Calculated properties

Calculations on Mg2Al2S2Se3 in P-3m1 (-4.5% uniaxial strain along [1-100]) with GLLB-SC yield a calculated E<sub>gap</sub> of 2.47 eV.
Calculations on orthorhombic Si<sub>2</sub>CGe in Pmn2<sub>1</sub> (+2.4% uniaxial strain along [010]) with PBEsol yield an average volume per atom of 14.6 Å³ per atom.
Calculations on trigonal Mg<sub>2</sub>HgZnS<sub>4</sub> in P3m1 with PBEsol+D3(BJ) yield a formation energy of -1.00 eV/atom.
Calculations on rhombohedral Al<sub>6</sub>Si<sub>5</sub> in R-3c (-2.4% biaxial strain in the (0001) plane) with WC yield a calculated E<sub>gap</sub> of 0.27 eV.
With v2-sregTM, we obtain for RbPtO6Cl in P312 (+0.5% uniaxial strain along [0001]) a calculated minimum direct energy gap of 2.057 eV.
With r2SCAN, we obtain for rhombohedral GaIn<sub>6</sub>Sb<sub>2</sub>As<sub>5</sub> in R3m a density of 5.521 g cm⁻³, an average nearest-neighbor distance ⟨d<sub>NN</sub>⟩ of 2.649 Å, a unit-cell parameter a of 4.369 Å, a unit-cell edge length c of 75.14 Å and an avg. NN distance at the Sb site (4 neighbors) of 2.752 Å.
With r2SCAN, we obtain for trigonal Sc<sub>2</sub>TiN<sub>3</sub> in P-3m1 a calculated E<sub>gap</sub> of 0.00 eV.
Calculations on orthorhombic In<sub>4</sub>AlSb<sub>4</sub>As in Imm2 with HSE06 yield a calculated minimum direct energy gap of 0.472 eV and a hole effective mass (harmonic mean over directions) of 0.077 m_e.